DFT results

formula & symmetry & method & enthalpy of formation [eV atom⁻¹] \\
\hline
BeCdSn2P4 & I-42m & HSE06 & -0.21 \\